Simulation summary

Calculations on AgSeO3 (No. 11) with EV93 (remark: doubtful) yield a ⟨ε$_∞$⟩ of 6.779 and a long-wavelength index of refraction (isotropic average) of 2.604.